Ir2Zr4N (space group #227); r2SCAN meta-GGA; heat of formation: -1.20 eV/atom
FeRe3 (space group #139); r2SCAN meta-GGA; heat of formation: 0.11 eV/atom
Ga2InTe3 (space group #12); vdW-DF3-opt2; heat of formation: -0.30 eV/atom
Bi2Ni3Sb (space group #63); r2SCAN meta-GGA; heat of formation: -0.06 eV/atom